TiSn2O4 [P42/mbc], holes by r²SCAN + SOC (remark: The undoped crystal's own electrons and holes change the coefficient by 10 μV/K or more up to 10¹⁸ per cm³ at 900 K, and the second set's often at heavier doping and lower temperature too. Those values hang on the gap, and on giving electrons and holes the same relaxation time. r2SCAN usually makes a gap too narrow) => highest power factor over relaxation time (300 K) 11 ×10¹⁰ W/(m K² s), highest power factor over relaxation time (600 K) 23 ×10¹⁰ W/(m K² s), highest power factor over relaxation time (900 K) 29 ×10¹⁰ W/(m K² s)
trigonal KNaSO$_4$ [P3m1], electron carriers by r²SCAN + SOC => highest power factor over relaxation time (300 K) 3.1 ×10¹⁰ W/(m K² s), highest power factor over relaxation time (600 K) 8.6 ×10¹⁰ W/(m K² s), highest power factor over relaxation time (900 K) 15 ×10¹⁰ W/(m K² s)
monoclinic Mg$_3$Zr$_2$TiN$_6$ [C2/m], electron carriers by r²SCAN + SOC (remark: The undoped crystal's own electrons and holes change the coefficient by 10 μV/K or more up to 10¹⁸ per cm³ at 900 K, and the second set's often at heavier doping and lower temperature too. Those values hang on the gap, and on giving electrons and holes the same relaxation time. r2SCAN usually makes a gap too narrow. HSE06 gives these bands a gap of 1.72 eV) => highest power factor over relaxation time (300 K) 11 ×10¹⁰ W/(m K² s), highest power factor over relaxation time (600 K) 32 ×10¹⁰ W/(m K² s), highest power factor over relaxation time (900 K) 51 ×10¹⁰ W/(m K² s)
Y3GaS6 [Cmc21], holes by r²SCAN + SOC => highest power factor over relaxation time (300 K) 9.6 ×10¹⁰ W/(m K² s), highest power factor over relaxation time (600 K) 27 ×10¹⁰ W/(m K² s), highest power factor over relaxation time (900 K) 38 ×10¹⁰ W/(m K² s)
half-Heusler HoAuSn, valence-band holes by HSE => highest power factor over relaxation time (300 K) 12 ×10¹⁰ W/(m K² s), highest power factor over relaxation time (600 K) 31 ×10¹⁰ W/(m K² s), highest power factor over relaxation time (900 K) 52 ×10¹⁰ W/(m K² s)
IrSi3P3 [P21], holes by r²SCAN + SOC => highest power factor over relaxation time (300 K) 15 ×10¹⁰ W/(m K² s), highest power factor over relaxation time (600 K) 22 ×10¹⁰ W/(m K² s), highest power factor over relaxation time (900 K) 24 ×10¹⁰ W/(m K² s)
Ba3Lu4O9 [R3], holes by r²SCAN + SOC (remark: The holes are so heavy that they may hop rather than move in bands, which the calculation assumes) => highest power factor over relaxation time (300 K) 9.4 ×10¹⁰ W/(m K² s), highest power factor over relaxation time (600 K) 11 ×10¹⁰ W/(m K² s), highest power factor over relaxation time (900 K) 11 ×10¹⁰ W/(m K² s)
monoclinic Na$_3$Al(HPO$_4$)(PO$_4$)(OH) [C2/m], electron carriers by HSE06 + SOC => highest power factor over relaxation time (300 K) 3.0 ×10¹⁰ W/(m K² s), highest power factor over relaxation time (600 K) 8.3 ×10¹⁰ W/(m K² s), highest power factor over relaxation time (900 K) 15 ×10¹⁰ W/(m K² s)
ScSb3S6 [P21/m], holes by HSE06 + SOC => highest power factor over relaxation time (300 K) 5.4 ×10¹⁰ W/(m K² s), highest power factor over relaxation time (600 K) 10 ×10¹⁰ W/(m K² s), highest power factor over relaxation time (900 K) 13 ×10¹⁰ W/(m K² s)
monoclinic NaAuSe$_2$ [P2$_1$/c], valence-band holes by r²SCAN + SOC (remark: The undoped crystal's own electrons and holes change the coefficient by 10 μV/K or more up to 10¹⁹ per cm³ at 900 K, and the second set's often at heavier doping and lower temperature too. Those values hang on the gap, and on giving electrons and holes the same relaxation time. r2SCAN usually makes a gap too narrow. HSE06 gives these bands a gap of 1.56 eV) => highest power factor over relaxation time (300 K) 12 ×10¹⁰ W/(m K² s), highest power factor over relaxation time (600 K) 21 ×10¹⁰ W/(m K² s), highest power factor over relaxation time (900 K) 24 ×10¹⁰ W/(m K² s)
orthorhombic Ca$_2$CdAs$_2$ [Cmc2$_1$], valence-band holes by r²SCAN + SOC => highest power factor over relaxation time (with a coefficient of at least 100 microvolt per K, 300 K) 4.4 ×10¹⁰ W/(m K² s), highest power factor over relaxation time (with a coefficient of at least 100 microvolt per K, 600 K) 16 ×10¹⁰ W/(m K² s)
rhombohedral NaInO$_2$ [R$\bar{3}$m], electron carriers by HSE06 + SOC => highest power factor over relaxation time (300 K) 2.3 ×10¹⁰ W/(m K² s), highest power factor over relaxation time (600 K) 6.4 ×10¹⁰ W/(m K² s), highest power factor over relaxation time (900 K) 12 ×10¹⁰ W/(m K² s)
monoclinic As$_2$TeSe$_2$ [C2/m], electron carriers by HSE06 + SOC => highest power factor over relaxation time (300 K) 8.2 ×10¹⁰ W/(m K² s), highest power factor over relaxation time (600 K) 26 ×10¹⁰ W/(m K² s), highest power factor over relaxation time (900 K) 48 ×10¹⁰ W/(m K² s)
SrCaAs2O7 [P-1], electrons by HSE06 + SOC => highest power factor over relaxation time (300 K) 2.8 ×10¹⁰ W/(m K² s), highest power factor over relaxation time (600 K) 7.7 ×10¹⁰ W/(m K² s), highest power factor over relaxation time (900 K) 14 ×10¹⁰ W/(m K² s)
cubic MgF$_2$ [Pa$\bar{3}$], valence-band holes by HSE06 + SOC (remark: The holes are so heavy that they may hop rather than move in bands, which the calculation assumes) => highest power factor over relaxation time (300 K) 21 ×10¹⁰ W/(m K² s), highest power factor over relaxation time (600 K) 31 ×10¹⁰ W/(m K² s), highest power factor over relaxation time (900 K) 31 ×10¹⁰ W/(m K² s)
monoclinic SiO$_2$ [P2$_1$/c], electron carriers by HSE06 + SOC => highest power factor over relaxation time (300 K) 3.1 ×10¹⁰ W/(m K² s), highest power factor over relaxation time (600 K) 8.5 ×10¹⁰ W/(m K² s), highest power factor over relaxation time (900 K) 16 ×10¹⁰ W/(m K² s)